Computed values

| crystal | symmetry | case | functional | remark | result |
|---|---|---|---|---|---|
| K<sub>2</sub>GeSnBi<sub>2</sub> | P3m1 | - | PET-MAD-S 1.6 (machine-learned potential) | - | incompressibility 22 GPa |
| LiSr<sub>2</sub>CuO<sub>4</sub> | P4/mmm | - | r2SCAN | - | cell volume per atom 13.1 A^3/atom |
| Cu2SiSe3 | Imm2 | at 0.5 GPa | HSEsol | doubtful | calculated band-gap energy 0.61 eV |
| Ag<sub>2</sub>GaBS<sub>4</sub> | I-4 | - | PBEsol+D3 | - | hole effective mass m<sub>h</sub>* harmonically averaged over directions 0.749 m₀ |